formula  system  theory  remark  transition-state energy relative to the gas-phase reactant [eV]
CH3CH(CH3)OH* → CH3C(CH3)OH* + H* on Ru(0001) with 1.9 chd per nm²  1.59 nm² cell, chd: 1,3-cyclohexadiene  optB88-vdW//rev-vdW-DF2  the same calculation in rev-vdW-DF2 missed its lab check on clean surfaces' barriers; any barrier to entering the layer is left out  0.06
the reaction MoHCp(CO)3* → MoH(CO)3* + (Cp)* on Mo(110) precovered with 9.1 NH per nm²  1.75 nm² cell  r²SCAN+rVV10//rev-vdW-DF2  the same calculation in rev-vdW-DF2 missed its lab check on clean surfaces' barriers; the layer has a lower arrangement that the search missed; the barrier may be far too high, as the path may not begin at the reactant's lowest pose; only an estimate, as no saddle converged  -1.53
reaction Ir(EtCp)(cod)* → Ir(EtCp)* + cod* on Ir(211) precovered with 1.1 (EtCp) per nm²  1.82 nm² cell, cod: 1,5-cyclooctadiene  rev-vdW-DF2  this method missed its lab check on clean surfaces' barriers; the layer rearranges into a higher form than its reference, and a lower one may exist; close to its periodic image, so may depend on the cell's size; the search may have missed a lower arrangement of the layer; only an estimate, as no saddle converged  -2.71